DFT results

[SOGGA] NiMoAlB2 (C2/m) (remark: doubtful: the cell and its end members may not have kept one structure): formation energy referenced to the Cmmm phases of Ni2AlB2 and Mo2AlB2 = 165.0 meV per atom